First-principles data

When V3Mg2Ca3O12 (I4_1/acd) is calculated with HSE06, the theoretical direct gap Eg^dir is 2.07 eV.

When AgBO2 (C2/c) is calculated with HSE06, the theoretical direct gap Eg^dir is 3.28 eV and the theoretical Eg (with SOC) is 3.18 eV.

When PtK2Se2 (Immm) is calculated with HSE06, the theoretical direct gap Eg^dir is 2.63 eV, the theoretical Eg (with SOC) is 2.00 eV and the theoretical smallest direct gap including spin–orbit coupling (SOC) is 2.52 eV.

When C8H9NOS (P-1) is calculated with HSE06, the theoretical direct gap Eg^dir is 4.47 eV and the theoretical Eg (with SOC) is 4.47 eV.

When Ca(VO)2(PO4)2·4H2O (P1) is calculated with HSE06, the theoretical direct gap Eg^dir is 3.90 eV.

When Ca2SrSi3O9 (P-1) is calculated with HSE06, the theoretical direct gap Eg^dir is 6.46 eV and the theoretical Eg (with SOC) is 6.46 eV.

When C24H23BrO3 (P1) is calculated with HSE06, the theoretical direct gap Eg^dir is 3.74 eV and the theoretical Eg (with SOC) is 3.64 eV.

We ran HSE06 on weberite-type GaNiAg2F7 and found that its theoretical direct gap Eg^dir is 3.67 eV.

We ran HSE06 on Nb6Mn3O11 (P-3m1) and found that its theoretical direct gap Eg^dir is 1.68 eV.

When K2SiAs2 (Ibam) is calculated with HSE06, the theoretical direct gap Eg^dir is 2.08 eV and the theoretical Eg (with SOC) is 1.72 eV.

When C13H11Cl2NO4 (P-1) is calculated with HSE06, the theoretical direct gap Eg^dir is 2.38 eV and the theoretical Eg (with SOC) is 2.29 eV.

We ran r²SCAN on Ca2CrO4(IO3)2·H2O (P21/c) and found that its theoretical direct gap Eg^dir is 3.15 eV and its theoretical Eg (with SOC) is 3.15 eV.

When RhHgF6 (R-3) is calculated with HSE06, the theoretical direct gap Eg^dir is 2.15 eV.

We ran HSE06 on TaVIr2Ge2 (Pm) and found that its theoretical direct gap Eg^dir is 1.46 eV, its theoretical Eg (with SOC) is 1.20 eV and its theoretical smallest direct gap including spin–orbit coupling (SOC) is 1.44 eV.

When LaAm4O(BO3)3 (Cm) is calculated with HSE06, the theoretical direct gap Eg^dir is 0.72 eV.

We ran GW (G0W0@r2SCAN) on Ge3TeSe2 (P3m1) and found that its theoretical direct gap Eg^dir is 0.81 eV, its VBM quasiparticle weight Z is 0.77, its quasiparticle residue at the bottom of the conduction band is 0.77, its theoretical Eg (with SOC) is 0.59 eV and its theoretical smallest direct gap including spin–orbit coupling (SOC) is 0.78 eV.

We ran HSE06 on InCuBaS3 (Cmcm) and found that its theoretical direct gap Eg^dir is 1.44 eV and its theoretical Eg (with SOC) is 1.44 eV.

When MnMg6S8 (Fm-3m) is calculated with HSE06, the theoretical direct gap Eg^dir is 1.65 eV.

When ordered CdSe0.25S0.75 (R3m) is calculated with GW (G0W0@r2SCAN), the theoretical direct gap Eg^dir is 1.98 eV, the VBM quasiparticle weight Z is 0.77, the quasiparticle residue at the bottom of the conduction band is 0.81, the theoretical Eg (with SOC) is 1.88 eV and the theoretical smallest direct gap including spin–orbit coupling (SOC) is 1.88 eV.

We ran HSE06 on HfK2SeS2 (Cmcm) and found that its theoretical direct gap Eg^dir is 2.38 eV, its theoretical Eg (with SOC) is 2.37 eV and its theoretical smallest direct gap including spin–orbit coupling (SOC) is 2.37 eV.

We ran HSE06 on MnKHP3O10 (C2/c) and found that its theoretical direct gap Eg^dir is 2.63 eV.

We ran HSE06 on SnRaK2Po4 (I-42m) and found that its theoretical direct gap Eg^dir is 1.05 eV, its theoretical Eg (with SOC) is 0.69 eV and its theoretical smallest direct gap including spin–orbit coupling (SOC) is 0.78 eV.

When ZnTeO4 (Pnc2) is calculated with HSE06, the theoretical direct gap Eg^dir is 2.27 eV, the theoretical Eg (with SOC) is 2.27 eV and the theoretical smallest direct gap including spin–orbit coupling (SOC) is 2.27 eV.

We ran HSE06 on CaRb3F6 (P-1) and found that its theoretical direct gap Eg^dir is 2.57 eV.

We ran r2SCAN+rVV10 on Cs3NpBr6 (P21/c) and found that its theoretical direct gap Eg^dir is 1.94 eV and its theoretical Eg (with SOC) is 1.79 eV.

We ran r2SCAN+U on NiCd2TeO6 (P2_1/c) and found that its theoretical direct gap Eg^dir is 1.91 eV and its theoretical Eg (with SOC) is 1.91 eV.

When K2Zn3Se4O12 (C2/c) is calculated with HSE06, the theoretical direct gap Eg^dir is 5.68 eV and the theoretical Eg (with SOC) is 5.68 eV.

When TiCsP2O7 (P2_1/c) is calculated with HSE06, the theoretical direct gap Eg^dir is 3.09 eV.

We ran HSE06 on sarrabusite (Pb5CuSe4O12Cl4) and found that its theoretical direct gap Eg^dir is 3.29 eV and its theoretical Eg (with SOC) is 3.28 eV.

When K3CeP2 (Ibam) is calculated with HSE06, the theoretical direct gap Eg^dir is 1.90 eV.

We ran r²SCAN on Ba2TbRuO6 (Fm-3m) (remark: 4f levels left out) and found that its theoretical direct gap Eg^dir is 1.13 eV.

We ran HSE06 on K3TiO3NH2 (P-1) and found that its theoretical direct gap Eg^dir is 5.31 eV and its theoretical Eg (with SOC) is 5.30 eV.